Simulation summary

compound, symmetry, case, method, remark, result
ordered Zr0.75Ti0.25PtPd2, "I4/mmm, No. 139", -, GAM, -, E_f -0.7 eV atom⁻¹
Be3Zn3S4Te2, "P3m1, No. 156", -1.5% biaxial strain parallel to (0001), HSE, -, average volume per atom 19 Å^3/atom
HfZr3S8, C2/m, +5.4% shear strain between [010] and [100], r²SCAN+D3(BJ), -, mean nearest-neighbor separation 2.543 angstrom; shortest Hf–X distance (X in the first shell) 2.532 angstrom; maximum first-shell bond length around hafnium 2.548 angstrom
InAl5P2As4, "P3m1, No. 156", under 1 GPa pressure, HSE, -, ΔV/V0 -1.256 %
BaCuPS4, I-4, +1.5% biaxial strain in the (001) plane, LDA, -, calculated lowest direct band-gap energy E_dir 2.132 eV
RbMgCuTe2, "I-4m2, No. 119", uniaxially strained by +2% along [110], PET-OMAD-S (machine-learned potential), -, average volume per atom 29 Å^3/atom
YZnAl, "P63/mmc, No. 194", "(0001) plane strained biaxially by -3.6%, remaining dimensions unchanged", GGA-PBEsol, "doubtful: the average over energy may be far from the value at the Fermi level itself, and can even change the other way", average DOS within approximately ±0.2 eV of the Fermi level 0.568 states/eV per atom
InGa3Al3As7, "R3m, No. 160", -1.5% biaxial strain parallel to (0001), PET-OMat-S+D3(BJ) (machine-learned potential), -, average volume per atom 23 Å^3/atom